Computed values

Compound; Case; Theory; Remark; (+2/0) defect level above E_V of β-Ga2O3 [eV]
oxygen vacancy near the a-Al2O3/β-Ga2O3(-201) interface; z = 3.4 Å into a-Al2O3 (z = 0 at interface 1), bonding neighbors: 3 Al; HISS; "one site in one model; a lower structure may be missing; the same calculation in HSE06 missed its lab check"; 4.85